Calculated properties

| Formula | Space group | Case | Functional | Result |
|---|---|---|---|---|
| In3GaSe3S | Pm | sheet, 1 layer | r2SCAN | calculated smallest direct gap 2.220 eV |
| ordered AlAs0.25Sb0.75 | Cm, monoclinic | V_Al (q = 0) (site 4 of 4), 32 atoms per supercell, pure elements as reference | PBEsol | formation energy 2.42 eV |